Relaxed structures from a DFT study of Te on As's site next to a vacancy of Ga in GaAs (F-43m)

They can include metastable forms and reference structures, such as a clean host or a free molecule. Learned potentials proposed many of the starting structures, and made any amorphous part.

A periodic cell (As107Ga107Te, charge -1, net moment 1 μB), relaxed in HSE06:
215
Lattice="0 0 -17.0037 17.0042 0 0 0 -17.0043 0" pbc="T T T"
Ga 11.365 -17 -16.998
Ga 17 -11.354 -17.001
Ga 5.678 -5.68 -17.001
Ga 11.354 -5.649 -16.997
Ga 2.88 -2.899 -16.965
Ga 8.511 -2.832 -16.999
Ga 14.252 -2.725 -16.917
As 15.761 -1.228 -15.704
As 1.379 -15.604 -15.594
As 7.084 -15.59 -15.591
As 12.784 -15.59 -15.59
As 4.228 -12.773 -15.598
As 9.924 -12.759 -15.588
As 15.561 -12.767 -15.608
As 1.41 -9.921 -15.591
As 7.08 -9.926 -15.59
As 12.751 -9.92 -15.589
As 4.246 -7.085 -15.586
As 9.924 -7.081 -15.589
As 15.585 -7.078 -15.589
As 7.087 -4.252 -15.587
As 1.392 -4.242 -15.559
As 12.778 -4.223 -15.593
As 4.256 -1.42 -15.576
As 9.928 -1.415 -15.588
Ga 5.655 -14.18 -14.179
Ga 11.356 -14.188 -14.188
Ga 16.965 -14.19 -14.187
Ga 2.821 -11.347 -14.179
Ga 8.502 -11.345 -14.176
Ga 14.171 -11.347 -14.182
Ga 5.662 -8.507 -14.174
Ga 11.336 -8.505 -14.173
Ga 16.998 -8.501 -14.174
Ga 2.82 -5.666 -14.171
Ga 8.503 -5.671 -14.17
Ga 14.165 -5.657 -14.169
Ga 5.674 -2.836 -14.163
Ga 11.345 -2.836 -14.167
Ga 16.902 -2.767 -14.22
Ga 14.218 -0.078 -14.229
Ga 2.792 -0.013 -14.181
Ga 8.508 -0.003 -14.174
As 4.237 -15.596 -12.764
As 9.923 -15.587 -12.759
As 15.56 -15.604 -12.761
As 1.404 -12.767 -12.767
As 7.077 -12.76 -12.761
As 12.751 -12.757 -12.757
As 4.244 -9.928 -12.76
As 9.915 -9.923 -12.757
As 15.581 -9.922 -12.759
As 1.412 -7.088 -12.752
As 7.081 -7.089 -12.756
As 12.75 -7.086 -12.756
As 4.246 -4.252 -12.753
As 9.918 -4.254 -12.754
As 15.586 -4.249 -12.755
As 1.394 -1.438 -12.76
As 7.089 -1.417 -12.751
As 12.755 -1.414 -12.758
Ga 17.001 -17.001 -11.352
Ga 2.824 -14.177 -11.344
Ga 8.501 -14.176 -11.345
Ga 14.169 -14.179 -11.343
Ga 5.664 -11.342 -11.342
Ga 11.336 -11.342 -11.342
Ga 16.995 -11.344 -11.344
Ga 2.828 -8.508 -11.342
Ga 8.5 -8.505 -11.339
Ga 14.168 -8.503 -11.339
Ga 5.664 -5.669 -11.34
Ga 11.336 -5.669 -11.336
Ga 16.996 -5.664 -11.341
Ga 2.822 -2.83 -11.343
Ga 8.506 -2.836 -11.335
Ga 14.163 -2.837 -11.344
Ga 5.662 -0.003 -11.341
Ga 11.342 -0.004 -11.344
As 1.411 -15.589 -9.921
As 7.083 -15.589 -9.924
As 12.749 -15.588 -9.919
As 4.246 -12.757 -9.927
As 9.915 -12.756 -9.924
As 15.581 -12.756 -9.921
As 1.412 -9.924 -9.926
As 7.081 -9.922 -9.923
As 12.75 -9.92 -9.922
As 4.248 -7.09 -9.924
As 9.916 -7.087 -9.92
As 15.584 -7.084 -9.92
As 1.414 -4.253 -9.921
As 7.084 -4.254 -9.921
As 12.75 -4.251 -9.917
As 4.247 -1.42 -9.922
As 9.921 -1.417 -9.921
As 15.583 -1.416 -9.926
Ga 5.665 -14.173 -8.507
Ga 11.334 -14.172 -8.503
Ga 16.998 -14.173 -8.501
Ga 2.829 -11.339 -8.508
Ga 8.501 -11.338 -8.505
Ga 14.167 -11.337 -8.502
Ga 5.665 -8.504 -8.505
Ga 11.336 -8.502 -8.502
Ga 16.997 -8.506 -8.506
Ga 2.83 -5.671 -8.508
Ga 8.503 -5.668 -8.502
Ga 14.169 -5.665 -8.499
Ga 5.669 -2.834 -8.506
Ga 11.337 -2.832 -8.5
Ga 16.998 -2.832 -8.508
Ga 2.833 0.001 -8.506
Ga 8.508 0.001 -8.506
Ga 14.172 0.001 -8.503
As 4.247 -15.585 -7.086
As 9.923 -15.59 -7.082
As 15.584 -15.587 -7.08
As 7.082 -12.755 -7.089
As 12.75 -12.754 -7.087
As 1.412 -12.749 -7.09
As 4.248 -9.922 -7.09
As 9.917 -9.919 -7.087
As 15.584 -9.918 -7.084
As 1.415 -7.089 -7.09
As 7.084 -7.086 -7.087
As 12.752 -7.083 -7.083
As 4.252 -4.255 -7.091
As 9.92 -4.251 -7.083
As 15.584 -4.245 -7.081
As 1.413 -1.415 -7.091
As 7.094 -1.42 -7.091
As 12.751 -1.413 -7.085
Ga 5.68 -17.001 -5.682
Ga 11.351 -16.996 -5.653
Ga 2.821 -14.169 -5.669
Ga 8.504 -14.17 -5.671
Ga 14.164 -14.168 -5.659
Ga 5.665 -11.339 -5.67
Ga 11.336 -11.336 -5.668
Ga 16.996 -11.341 -5.664
Ga 2.83 -8.507 -5.67
Ga 8.503 -8.501 -5.668
Ga 14.169 -8.499 -5.664
Ga 5.669 -5.668 -5.668
Ga 11.341 -5.662 -5.662
Ga 17 -5.671 -5.672
Ga 2.831 -2.833 -5.682
Ga 8.511 -2.829 -5.663
Ga 14.171 -2.818 -5.659
Ga 0.004 -0.001 -5.659
As 7.088 -15.587 -4.253
As 4.247 -12.753 -4.254
As 9.919 -12.754 -4.253
As 15.587 -12.756 -4.25
As 1.413 -9.92 -4.253
As 7.084 -9.92 -4.254
As 12.752 -9.916 -4.25
As 4.251 -7.089 -4.255
As 9.921 -7.083 -4.251
As 1.425 -4.256 -4.258
As 7.09 -4.251 -4.252
As 4.27 -1.428 -4.275
As 1.392 -15.557 -4.249
As 12.772 -15.593 -4.232
As 15.585 -7.079 -4.244
As 12.757 -4.243 -4.245
As 9.93 -1.416 -4.244
As 15.565 -1.385 -4.238
Ga 2.883 -16.962 -2.909
Ga 16.955 -2.871 -2.878
Ga 8.512 -17 -2.831
Ga 5.675 -14.162 -2.838
Ga 11.347 -14.168 -2.837
Ga 16.895 -14.23 -2.769
Ga 2.821 -11.345 -2.831
Ga 8.507 -11.334 -2.836
Ga 14.164 -11.347 -2.836
Ga 5.668 -8.505 -2.834
Ga 11.338 -8.5 -2.832
Ga 16.998 -8.507 -2.832
Ga 2.83 -5.679 -2.833
Ga 8.512 -5.663 -2.83
Ga 14.173 -5.655 -2.818
Ga 5.677 -2.832 -2.832
Ga 11.365 -2.811 -2.812
Ga 14.246 -16.907 -2.736
As 4.259 -15.579 -1.425
As 9.929 -15.588 -1.415
As 1.389 -12.764 -1.443
As 7.09 -12.751 -1.418
As 12.76 -12.763 -1.412
As 4.246 -9.923 -1.421
As 9.924 -9.921 -1.416
As 15.584 -9.926 -1.417
As 1.412 -7.089 -1.416
As 7.093 -7.09 -1.419
As 12.753 -7.082 -1.413
As 4.268 -4.271 -1.427
As 9.93 -4.243 -1.416
As 15.57 -4.232 -1.388
As 7.09 -1.416 -1.417
As 12.792 -1.4 -1.406
Te 1.293 -1.253 -1.263
As 15.764 -15.727 -1.234
Ga 14.225 -14.242 -0.085
Ga 2.784 -14.192 -0.025
Ga 8.509 -14.175 -0.004
Ga 5.658 -11.346 -0.006
Ga 11.345 -11.347 -0.006
Ga 2.832 -8.506 0
Ga 8.508 -8.506 -0.002
Ga 14.174 -8.503 0
Ga 0.005 -5.656 -0.001
Ga 5.664 -0.004 -0.003
